w-GaN:Gd with Gd at 33.3% of cation sites ((0001) layer, 0% biaxial strain, one quasi-random Ga₃₂Gd₁₆N₄₈ structure, lowest polarization-inversion path found with no constraint on the path, 48 formula units) was studied in r2SCAN+rVV10 (remark: 4f levels left out), where its volume per cation at the transition state equals 27.50 Å³, its c/a (TS) equals 1.610 and its calculated band gap (at the transition state) equals 1.77 eV.
wurtzite AlN co-doped with B (4.17% of cation sites) and Gd (4.17% of cation sites) (zero external stress, single Al₄₄B₂Gd₂N₄₈ SQS cell, concerted ferroelectric switching via layered hexagonal geometry) was studied in r2SCAN+rVV10 (remark: 4f levels left out), where its volume per cation at the transition state equals 19.90 Å³, its c/a (TS) equals 1.300 and its calculated band gap (at the transition state) equals 3.27 eV.